triclinic TiNbSi4 (space group P-1) by MACE-MPA-0 (machine-learned potential) → shear modulus (Hill average) 90.26 GPa, Young's modulus (Hill average) 228.6 GPa, highest zone-centre vibration of the computed cell 388.6 cm⁻¹, energy of mixing from NbSi2 and TiSi2 in the Cmcm structure -15.53 meV/atom, Poisson's ratio (Hill average) 0.266, longitudinal speed of sound in a polycrystal 7.696 km/s
Ba2TiMnO6 (space group Fm-3m) by HISS (remark: not the ground state) → shear modulus (Hill average) 132.1 GPa, Young's modulus (Hill average) 324.1 GPa, elastic constant C11 334.4 GPa, elastic constant C12 129.9 GPa, elastic constant C44 156.7 GPa, largest spin moment on one atom 2.795 μB